Computed values

transition-state theory on optB88-vdW//r²SCAN+rVV10 predicts that the reaction O-[C5H10F3Si]* + MoO2Cl2 → O-MoO2Cl* + [C5H10F3Si]Cl at a full inhibitor layer of (dimethylamino)dimethyl(3,3,3-trifluoropropyl)silane (bound by SiMe2(C2H4CF3)(NMe2) + H* → SiC5H10F3* + C2H7N; 1.8 per nm²), less one molecule per cell, on a-Al2O3 with an OH site density of 7.2 sites/nm² (lateral cell area 1.11 nm², under 10 Pa of gas) (remark: not checked against measurements; one patch of a glass that a learned potential made; the slab has a lower form; with estimated vibrations) has a log10 of the rate constant from the adsorbed state in s⁻¹ at 400 °C of 0.7. transition-state theory on r²SCAN+rVV10 predicts that the reaction Mo(CO)6 → Mo(CO)5* + CO on θ-TaN(0001), with a full layer of NH in the places of the next N (0.89 nm² cell, gas at 10 Pa) (remark: not checked against measurements; a product has no bond to the surface, and might desorb; a structure isn't fully relaxed) has an activation energy from the local Arrhenius slope for gaseous product desorption at 250 °C of 0.13 eV, a log10 of the prefactor of desorption of the gaseous product in s⁻¹ at 250 °C of 13.9 and a log10 k_des (k_des in s⁻¹) for the gaseous product at 250 °C of 12.6. rev-vdW-DF2//r²SCAN+rVV10 gives H2 adsorbed on Si(100)-(2×1), with one H on each dimer atom, carrying the product of Si-H* + Ru(dmpd)2 → Si-Ru(dmpd)* + Hdmpd (with further changes of bonds) (1.18 nm² supercell) (remark: not checked against measurements; includes a rearrangement of the surface; the precursor's own reaction is doubtful) an E_ads of the molecule (negative = bound) of -0.07 eV. transition-state theory on rev-vdW-DF2//r²SCAN+rVV10 predicts that the reaction Hf(NMe2)4 → C8H23HfN4* + H* (by C-H scission; Hf(NMe2)4 = tetrakis(dimethylamido)hafnium) at a full inhibitor layer of butanoic acid (bound by nPrCOOH → C4H7O2* + ½ H2; 6.1 per nm²), less one molecule per cell, on bare Cu(111) surface (lateral cell area 1.48 nm², under 10 Pa of gas) (remark: not checked against measurements; a product has no bond to the surface, and might desorb; an unconfirmed saddle; the inhibitors move aside, over an unknown barrier; with estimated vibrations) has a log10 of the reverse rate constant in s⁻¹ at 250 °C of 1.7. r²SCAN+rVV10 predicts that the reaction Mo(CO)6 → Mo(CO)5* + CO* at a full inhibitor layer of trichloro(propyl)silane (bound by Si(nPr)Cl3 → SiC3H7Cl2* + Cl*; 1.7 per nm²), less one molecule per cell, on bare TiN(100) (1.78 nm² cell) (remark: not checked against measurements; its electronic state is in doubt) has a TS energy relative to separated reactants of -0.49 eV, an Ea from the adsorbed state of 0.81 eV, a change in transition-state energy due to the inhibitor (inhibited − uninhibited, most favorable site on each) of 0.59 eV and a final-state energy with products adsorbed, relative to reactants at infinite separation of -0.74 eV. transition-state theory on r²SCAN+rVV10 gives the reaction O-H* + Ru(cymene)(chd) → O-Ru(chd)(cymene·H)* (Ru(cymene)(chd) = (1,3-cyclohexadiene)(p-cymene)ruthenium) on amorphous Ta2O5 with 4.7 OH per nm² (1.27 nm² cell, gas at 10 Pa) (remark: this method missed its lab check on sticking probabilities; a lower path may exist; one patch of a glass that a learned potential made; the slab has a lower form; with estimated vibrations) a log10(ν / s⁻¹) of the reaction out of the adsorbed state at 250 °C of 12.0 and a log10 of the rate constant from the adsorbed state in s⁻¹ at 250 °C of -2.7. transition-state theory on optB88-vdW//r²SCAN+rVV10 predicts that the reaction O-H* + Ru(EtCp)2 → O-Ru(EtCp)* + EtCpH (Ru(EtCp)2 = bis(ethylcyclopentadienyl)ruthenium) at a full inhibitor layer of (dimethylamino)dimethyl(3,3,3-trifluoropropyl)silane (bound by SiMe2(C2H4CF3)(NMe2) + H* → SiC5H10F3* + C2H7N; 2.1 per nm²) on a-SiO2 with an OH site density of 4.1 sites/nm² (lateral cell area 1.45 nm², under 10 Pa of gas) (remark: not checked against measurements; an unconfirmed saddle; one patch of a glass that a learned potential made; the separated products may be too high; the slab has a lower form; with estimated vibrations) has a log10 of the net rate per site in s⁻¹ at 150 °C, ignoring competing reactions of -23.5, a log10 of the net rate per site in s⁻¹ at 250 °C, ignoring competing reactions of -19.6 and a log10 of the net rate per site in s⁻¹ at 350 °C, ignoring competing reactions of -17.0. optB88-vdW//r²SCAN+rVV10 predicts that the reaction N-H* + HfCl4 → N-HfCl3* + HCl at a full inhibitor layer of butanethiol (bound by BuSH + NH2* → C4H9S* + NH3; 3.8 per nm²), less one molecule per cell, on aminated monoclinic HfO2(001), with 3.8 bridging NH2 and 3.8 bridging OH per nm² (1.06 nm² cell) (remark: not checked against measurements; the slab has a lower form) has an overall reaction energy, separated reactants to separated products of -0.12 eV. HSE06-D3(BJ)//r²SCAN+rVV10 predicts that the reaction Co(C5H5)(CO)* + H2 → Co(C5H5)(CO)(H2) (which leaves the surface, with the co-reactant's H-H bond parted) on amorphous Si3N4 with 4.3 NH2 and 4.3 NH per nm², carrying the product of CoCp(CO)2 → Co(C5H5)(CO)* + CO (1.16 nm² supercell) (remark: not checked against measurements; a lower path may exist; a spin crossing wasn't calculated; a structure isn't fully relaxed; its edge-sharing tetrahedra may be unusually reactive; its electronic state is in doubt; one patch of a glass that a learned potential made; the precursor's own reaction is doubtful; the slab has a lower form) has an Ea from the adsorbed state of 0.79 eV and a TS energy relative to separated reactants of 0.67 eV. transition-state theory on rev-vdW-DF2//r²SCAN+rVV10 (no better than guessing on published processes) gives the initial uptake of bis(cyclopentadienyl)ruthenium with no inhibitor on bare Ru(0001) versus hydroxylated monoclinic HfO2(-111), with 2.3 terminal OH and 2.3 bridging OH per nm² (precursor at 10 Pa) (remark: this method missed its lab check on sticking probabilities; first steps on ideal surfaces, not a film's selectivity; the reference surface relaxed to a lower form; this approach missed its lab check on selectivity; uptake on Ru(0001) may be too high; uptake on crystalline HfO2 may be too high) a log10 of the uptake rate on Ru(0001) over that on crystalline HfO2 (150 °C) of 18.8, a log10 of the uptake rate on Ru(0001) over that on crystalline HfO2 (250 °C) of 16.0 and a log10 of the uptake rate on Ru(0001) over that on crystalline HfO2 (350 °C) of 14.1. transition-state theory on optB88-vdW//r²SCAN+rVV10 gives the reaction [C4H9O3P]H* + MoO2Cl2 → [C4H9O3P]MoO2Cl* + HCl at a full inhibitor layer of butylphosphonic acid (bound by BuPO3H2 + OH* → PC4H10O3* + H2O; 1.4 per nm²), less one molecule per cell, on amorphous WO3 with 4.1 OH per nm² (a model of tungsten's native oxide) (1.46 nm² cell, gas at 10 Pa) (remark: not checked against measurements; a lower path may exist; from a constrained structure, not a true saddle; one patch of a glass that a learned potential made; the products lie above the transition state; with estimated vibrations) an activation energy of the reaction from the adsorbed state, from the local Arrhenius slope at 400 °C of 0.66 eV, a log10 of the rate constant from the adsorbed state in s⁻¹ at 400 °C of 8.3 and a log10 of the reaction probability at 400 °C of -4.2. r²SCAN+rVV10 gives the reaction HfCp2Me2 → C12H15Hf* + H* (by C-H scission; HfCp2Me2 = bis(cyclopentadienyl)dimethylhafnium) at a full inhibitor layer of aniline (bound by aniline → C6H6N* + ½ H2; 1.9 per nm²), less one molecule per cell, on bare Ru(0001) surface (1.57 nm² supercell) a transition-state Bader charge of the reacting Ru atom of 0.04 e, a transition-state Bader charge of the reacting C atom of -0.30 e and a transition-state Bader charge of the reacting H atom of 0.00 e. r²SCAN+rVV10 predicts that tetrakis(dimethylamido)hafnium adsorbed on bare Ir(111) surface (1.02 nm² supercell) has an E_ads of the molecule (negative = bound) of -4.11 eV. HSE06-D3(BJ)//r²SCAN+rVV10 gives the reaction O-H* + Hf(NMe2)4 → O-Hf(NMe2)3* + HNMe2 (Hf(NMe2)4 = tetrakis(dimethylamido)hafnium) on (0001)-oriented hexagonal La2O3 with a hydroxyl-terminated surface carrying 10.0 OH sites per nm² (1.20 nm² supercell) (remark: not checked against measurements; other bonds change too; the slab has a lower form; the surface has many forms, and lower ones may exist) a final-state energy with products adsorbed, relative to reactants at infinite separation of -2.54 eV, an overall reaction energy, separated reactants to separated products of -2.28 eV and a desorption energy of the gaseous by-product of 0.25 eV. transition-state theory on r²SCAN+rVV10 gives the reaction [C4H9S]* + Ru(tmm)(CO)3 → [C4H9S]Ru(tmm)(CO)2* + CO (Ru(tmm)(CO)3 = tricarbonyl(trimethylenemethane)ruthenium) at a full inhibitor layer of butanethiol (bound by BuSH → C4H9S* + H*; 2.5 per nm²), less one molecule per cell, on bare TiC(100) (1.21 nm² cell, gas at 10 Pa) (remark: not checked against measurements; with estimated vibrations) a log10 k_des (k_des in s⁻¹) for the gaseous product at 250 °C of 8.6 and a log10 of the reaction probability at 250 °C of -10.2. transition-state theory on HSE06-D3(BJ)//r²SCAN+rVV10 gives H2 adsorbed on amorphous TiO2 with 4.1 OH per nm², carrying the product of Ru(acac)2(CO)2 → Ru(acac)2(CO)* + CO (1.46 nm² supercell) (remark: not checked against measurements; one patch of a glass that a learned potential made) a log10 of the molecular desorption rate constant in s⁻¹ at 450 °C of 13.2. transition-state theory on rev-vdW-DF2//r²SCAN+rVV10 gives the reaction C4H10N* → C4H9* + HN* at a full inhibitor layer of butylamine (bound by BuNH2 → C4H10N* + ½ H2; 5.9 per nm²) on bare Mo(110) surface (1.54 nm² supercell) (remark: r2SCAN+rVV10 missed its lab check on layers' densities and losses; the products may lie far above their lowest places; the top and products are at different molecules of the layer; with estimated vibrations) a log10 of the reverse rate constant in s⁻¹ at 250 °C of -3.4. transition-state theory on optB88-vdW//r²SCAN+rVV10 predicts that the reaction [C4H9S]* + MoCp2H2 → H* + [C4H9S]MoH(C5H5)2 (MoCp2H2 = bis(cyclopentadienyl)dihydridomolybdenum) at a full inhibitor layer of butanethiol (bound by BuSH → C4H9S* + ½ H2; 6.1 per nm²), less one molecule per cell, on bare W(110) (1.48 nm² cell, gas at 10 Pa) (remark: not checked against measurements; from a constrained structure, not a true saddle; the reference layer relaxed to a lower form; the top may be a constrained point on the way into the layer; with estimated vibrations) has a log10 of the rate constant from the adsorbed state in s⁻¹ at 250 °C of -19.7. transition-state theory on r²SCAN+rVV10 predicts that the reaction MoOF3* + H2 → MoHOF2* + HF on AlN(0001) with 0.75 ML NH2 and 0.25 ML NH3 on the surface Al atoms, after the reaction N-H* + MoOF4 → N-MoOF3* + HF (lateral cell area 1.00 nm², under 10 Pa of gas) (remark: not checked against measurements; the polar slab has an unscreened field; the precursor's own reaction is doubtful; the reference surface relaxed to a lower form) has an activation energy of the reaction from the adsorbed state, from the local Arrhenius slope at 250 °C of 1.36 eV, a log10(ν / s⁻¹) of the reaction out of the adsorbed state at 250 °C of 10.2, a log10 of the rate constant from the adsorbed state in s⁻¹ at 250 °C of -2.9, a log10 of the reverse rate constant in s⁻¹ at 250 °C of 10.2, an activation energy from the local Arrhenius slope for gaseous product desorption at 250 °C of 0.48 eV and a log10 of the prefactor of desorption of the gaseous product in s⁻¹ at 250 °C of 15.0. r²SCAN+rVV10 predicts that the reaction O-H* + Ru(tmm)(CO)3 → O-Ru(CO)3(tmm·H)* (Ru(tmm)(CO)3 = tricarbonyl(trimethylenemethane)ruthenium) at a full inhibitor layer of bis(dimethylamino)dimethylsilane (bound by SiMe2(NMe2)2 + H* → SiC4H12N* + C2H7N; 2.0 per nm²), less one molecule per cell, on amorphous MoO3 with 4.1 OH per nm² (a model of molybdenum's native oxide) (1.46 nm² cell) (remark: not checked against measurements; an unconfirmed saddle; one patch of a glass that a learned potential made) has a TS energy relative to separated reactants of 0.49 eV, an Ea from the adsorbed state of 1.36 eV and a change in transition-state energy due to the inhibitor (inhibited − uninhibited, most favorable site on each) of 0.44 eV. HSE06-D3(BJ)//r²SCAN+rVV10 predicts that the reaction Ru(tmm)(CO)3 → C7H5O3Ru* + H* (by C-H scission, and then H2O leaves to the gas; Ru(tmm)(CO)3 = tricarbonyl(trimethylenemethane)ruthenium) at a full inhibitor layer of (dimethylamino)trimethylsilane (bound by SiMe3(NMe2) + H* → SiC3H9* + C2H7N; 2.8 per nm²), less one molecule per cell, on native oxide of Co metal (wurtzite CoO(0001) model, 5.7 bridging OH groups per nm²) (1.40 nm² supercell) (remark: not checked against measurements) has a TS energy relative to separated reactants of 0.49 eV, an Ea from the adsorbed state of 1.35 eV, a change in transition-state energy due to the inhibitor (inhibited − uninhibited, most favorable site on each) of 0.23 eV, a final-state energy with products adsorbed, relative to reactants at infinite separation of 0.06 eV and an overall reaction energy, separated reactants to separated products of 0.94 eV. transition-state theory on rev-vdW-DF2//r²SCAN+rVV10 gives the reaction Ge-H* + SiHCl3 → Ge-SiHCl2* + HCl on Ge(100)-(2×1):H with one H per dimer atom (lateral cell area 1.28 nm², under 10 Pa of gas) (remark: this method missed its lab check on sticking probabilities; with estimated vibrations) a log10 of the net rate per site in s⁻¹ at 150 °C, ignoring competing reactions of -15.1, a log10 of the net rate per site in s⁻¹ at 250 °C, ignoring competing reactions of -12.2, a log10 of the net rate per site in s⁻¹ at 350 °C, ignoring competing reactions of -10.1 and a log10 of the net rate per site in s⁻¹ at 450 °C, ignoring competing reactions of -8.6. optB88-vdW//r²SCAN+rVV10 gives the reaction Ru(dmpd)2 → C14H21Ru* + H* (by C-H scission; Ru(dmpd)2 = bis(2,4-dimethylpentadienyl)ruthenium) on bare Pt(111) surface (1.07 nm² supercell) (remark: not checked against measurements; its electronic state is in doubt) a final-state energy with products adsorbed, relative to reactants at infinite separation of -1.75 eV. transition-state theory on optB88-vdW//r²SCAN+rVV10 gives the reaction Mo(PhEt)2 → Mo(PhEt)* + PhEt* (Mo(PhEt)2 = bis(ethylbenzene)molybdenum) on bare Co(0001) surface (lateral cell area 1.47 nm², under 10 Pa of gas) (remark: r2SCAN+rVV10 missed its lab check on sticking probabilities; from a constrained structure, not a true saddle; with estimated vibrations) a log10 of the reverse rate constant in s⁻¹ at 250 °C of 0.3.